DFT results

With WC, we obtain for a 2D form of GeSb2Te4 (remark: doubtful) an E_vac − E_VBM of 4.65 eV. Calculations on a sheet of Ti3S5Se with r2SCAN yield an E_vac − E_VBM of 5.83 eV. Calculations on a 2D form of Ga2SeS with r2SCAN (remark: doubtful) yield an E_vac − E_VBM of 6.40 eV. Calculations on a 2D form of ZnMgCl4 with PBE yield an E_vac − E_VBM of 7.82 eV. Calculations on a 2D form of Ni2CdBr6 (+2% uniaxial strain in its plane, at right angles to a shortest lattice vector) with PBE+U yield an E_vac − E_VBM of 6.70 eV. Calculations on a 2D form of WSSe (-1.5% biaxial strain in its plane) with HSE06 (remark: doubtful) yield an E_vac − E_VBM of 6.11 eV. Calculations on a 2D form of Al2SeS (on the lattice of Ga2SeS) with PBEsol (remark: doubtful) yield an E_vac − E_VBM of 6.05 eV. Calculations on a sheet of Bi4SeTe5 (+2% uniaxial strain along a shortest lattice vector) with HSE06@PBE (remark: doubtful) yield an E_vac − E_VBM of 5.96 eV. Calculations on a 2D form of MoSe2 (+1.2% uniaxial strain in its plane, at right angles to a shortest lattice vector) with PBEsol yield an E_vac − E_VBM of 5.38 eV. With LDA, we obtain for a 2D form of WTe2 an E_vac − E_VBM of 4.94 eV. With LDA, we obtain for a 2D form of GaInS2 (remark: doubtful) an E_vac − E_VBM of 6.74 eV. Calculations on a 2D form of ZrHfS4 (+1.5% biaxial strain in its plane) with PBE yield an E_vac − E_VBM of 6.74 eV. Calculations on a 2D form of Sn4N4Cl3Br (on the lattice of Ti4N4Cl3Br) with PBE (remark: doubtful) yield an E_vac − E_VBM of 5.76 eV. Calculations on a 2D form of PtSe2 with PBE yield an E_vac − E_VBM of 5.73 eV. With LDA, we obtain for a 2D form of ZrHf4Se10 an E_vac − E_VBM of 5.81 eV. Calculations on a 2D form of BiSb3Se6 with LAK yield an E_vac − E_VBM of 5.71 eV.